Simulation summary

Compound, Symmetry, Case, Functional, Distance between the Al-O neighbours that the load stretches most (at 10% compressive strain) [Å], Distance between the Al-O neighbours that the load stretches most (at 12% compressive strain) [Å], Distance between the Al-O neighbours that the load stretches most (at 13% compressive strain) [Å], Distance between the Al-O neighbours that the load stretches most (at 14% compressive strain) [Å]
aluminium oxide (Al2O3), "R-3c, rhombohedral", "corundum structure, uniaxial compression along [2-1-10], all other stress components relaxed", r²SCAN, 2.094, 2.180, 2.254, 2.470